- Si₀.₅Ge₀.₅(100)-(2×1), one H per dimer atom, with 4.9 H per nm² then replaced by Cl, removal of one surface atom as SiCl(g), cell area 1.23 nm²: RPBE//r2SCAN+rVV10 (remark: not checked against measurements; an upper bound; one random arrangement of the alloy) energy required for removal at the least strongly held site found, any ligands being taken from the surface 4.30 eV